First-principles data

Compound, Space group, Theory, Electron effective mass [mₑ]
Sr3MgZr4O12, P-42m, DFT (r2SCAN), 1.02
CuAgPO3, Pc, DFT (r2SCAN), 1.86
Be1 Hg3 S1 Te3, Amm2, hybrid DFT (HSE06), 0.06
Ag2 O4 Si1 Zn1, Pc, DFT (r2SCAN), 0.34